First-principles data

HSE06 run on zinc-blende InP, ruthenium in an interstitial position (Ruᵢ) (remark: a lower state may be missing; less sure for a partly filled d or f shell; a charge may not be stable; this method missed its lab check) finished: transition level above valence band (+2/+1) = 0.29 eV, transition level below conduction band (+2/+1) = 1.12 eV
DD-RSH-CAM run on HfO₂ (#29), tantalum in an interstitial position (Taᵢ) (remark: a lower state may be missing; spin-orbit coupling matters here, and is left out; less sure for a partly filled d or f shell; a charge may not be stable; this method missed its lab check) finished: transition level above valence band (+3/+2) = 4.25 eV, transition level below conduction band (+3/+2) = 2.85 eV, transition level above valence band (+2/+1) = 4.30 eV, transition level below conduction band (+2/+1) = 2.80 eV
r2SCAN run on theta-Al₂O₃, vacancy-hydrogen pair (v_Al–Hᵢ), minimum-energy configuration at every charge state (remark: not checked against measurements) finished: transition level above valence band (-1/-2) = 1.14 eV, pressure coefficient of the transition level's height above the valence band (-1/-2) = 7 meV/GPa, pressure coefficient of the transition level's depth below the conduction band (-1/-2) = 38 meV/GPa
DD-RSH-CAM run on ferroelectric NbLiO₃, copper in an interstitial position (Cuᵢ) (remark: a lower state may be missing; less sure for a partly filled d or f shell; the guest may have taken a host atom's site; this method missed its lab check) finished: transition level above valence band (+2/+1) = 4.82 eV, transition level below conduction band (+2/+1) = 1.48 eV, transition level above valence band (+1/0) = 5.25 eV, transition level below conduction band (+1/0) = 1.05 eV
DD-RSH-CAM run on AlIn₃As₄ (#215), chromium in an interstitial position (Crᵢ), chemically ordered alloy (remark: a lower state may be missing; spin-orbit coupling matters here, and is left out; less sure for a partly filled d or f shell; a charge may not be stable; this method missed its lab check) finished: transition level above valence band (+2/+1) = 0.23 eV, transition level below conduction band (+2/+1) = 0.92 eV
DD-r2SCAN run on alpha-quartz SiO2 (P3221), interstitial Cu, in its lowest form at each charge (remark: not checked against measurements) finished: transition level above valence band (+2/+1) = 3.51 eV, pressure coefficient of the transition level's height above the valence band (+2/+1) = 52 meV/GPa, pressure coefficient of the transition level's depth below the conduction band (+2/+1) = 77 meV/GPa
HSE06 run on zinc-blende SiGe (#216), tantalum dopant on a silicon site (Ta_Si), atomically ordered alloy, net magnetization 1 μB/cell (q = 0), 2 μB/cell (q = -1) finished: transition level above valence band (0/-1) = 0.64 eV, transition level below conduction band (0/-1) = 0.45 eV
r2SCAN with HSE06 band edges run on rutile GeO2 (P42/mnm), As on O's site (remark: the host's gap may be too narrow; the carriers probably lie mostly on the host's atoms; this method missed its lab check) finished: transition level above valence band (+1/0) = 2.60 eV, transition level below conduction band (+1/0) = 1.15 eV, transition level above valence band (0/-1) = 3.58 eV, transition level below conduction band (0/-1) = 0.18 eV